DFT results

Crystal, Space group, Functional, Result
orthorhombic HfTaB3, Cmcm, PBEsol, net magnetic moment 0.0 μB per atom
orthorhombic NaZrO(BO3), Pnma, r²SCAN, volume 12 Å³ per atom
WMoSe2S2, P-6m2, HSE06+D3, volume 18 Å³ per atom
monoclinic SrCo2O4, P2_1/m, r²SCAN+U, density 5.57 g/cm³; energy above competing phases -30 meV/atom
chalcopyrite BeCN2, -, r²SCAN, density 3.34 g/cm³; cohesive energy 5.71 eV/atom
tetragonal BaAgSn3, I4mm, r²SCAN, net magnetic moment 0.0 μB per atom
Li2Th3Si3H, P-62m, r²SCAN, largest atomic moment 0.04 μB; magnetisation 0.07 T; size of the spin polarisation at Fermi level 70 %
triclinic HgVO3, P-1, r²SCAN+D4, volume 14 Å³ per atom